DFT results

Crystal & Symmetry & Method & Cell volume per atom [Å³/atom] \\
\hline
Lu3BC3 & Cmcm & r2SCAN & 13.8 \\